DFT results

[DFT-r2SCAN] Ca2USb2O10 (C2/m) (remark: doubtful): direction-averaged hole mass m_h (harmonic mean) = 2.182 mₑ
[rev-vdW-DF2] PbS (Cmcm): direction-averaged hole mass m_h (harmonic mean) = 0.205 mₑ [measured: PbS (Fm-3m): hole mass = 0.1 m_e]
[DFT-PBEsol] Cd3ZnS3Se (Amm2): direction-averaged hole mass m_h (harmonic mean) = 0.262 mₑ, optical transition energy (median) = 5.298 eV
[DFT-PBEsol] BeGeLiNaSe₄ (#82), uniaxial [001] strain of -1%: direction-averaged hole mass m_h (harmonic mean) = 0.651 mₑ, ΔE vs. the undeformed cell = 0.108 meV/atom, σ (uniaxial, tension positive) = -0.131 GPa
[DFT-PBEsol] AgBSe₂ (#122) (remark: doubtful): direction-averaged hole mass m_h (harmonic mean) = 0.324 mₑ
[mTASK] CFN (#44), at 2 GPa: direction-averaged hole mass m_h (harmonic mean) = 2.973 mₑ
[DFT-r2SCAN] Cu₂LaLuO₄ (#164) (remark: doubtful): direction-averaged hole mass m_h (harmonic mean) = 2.433 mₑ
[DFT-r2SCAN] Cd2ScBiO6 (R3): direction-averaged hole mass m_h (harmonic mean) = 2.678 mₑ
[DFT-PBEsol] BiS₂ (#12): direction-averaged hole mass m_h (harmonic mean) = 0.298 mₑ
[SOGGA11] BrF₃Rb₄ (#47) (remark: doubtful): direction-averaged hole mass m_h (harmonic mean) = 7.390 mₑ
[DFT-r2SCAN] Ag₂GeS₃ (#36), +0.8% (100) biaxial strain: direction-averaged hole mass m_h (harmonic mean) = 1.070 mₑ, ΔE vs. the undeformed cell = 0.598 meV/atom, mean in-plane stress σ_∥ (positive = tensile) = 0.600 GPa
[DFT-r2SCAN] CsGaTe₂ (#40), sheared by +0.75% between the [100] and [001] axes: direction-averaged hole mass m_h (harmonic mean) = 0.922 mₑ, ΔE vs. the undeformed cell = -0.002 meV/atom, shearing stress = 0.001 GPa
[MS-B86bl] BaHSeI (P63mc): direction-averaged hole mass m_h (harmonic mean) = 2.096 mₑ
[DFT-PBEsol] LuNbO₄ (#141): direction-averaged hole mass m_h (harmonic mean) = 1.449 mₑ, Voigt–Reuss–Hill shear modulus = 38.39 GPa, VRH-averaged elastic modulus E = 105.7 GPa, C11 = 246.8 GPa, C12 = 82.09 GPa
[vdW-DF] ScInTa2O8 (P2) (remark: doubtful): direction-averaged hole mass m_h (harmonic mean) = 2.836 mₑ
[vdW-DF2] C₁₀H₄Cl₂N₄Te₄ (#14): direction-averaged hole mass m_h (harmonic mean) = 1.873 mₑ